Computed values

- intermetallic Ba6Mg23 in Fm-3m, cubic: r2SCAN meta-GGA formation energy from the elements -0.08 eV atom⁻¹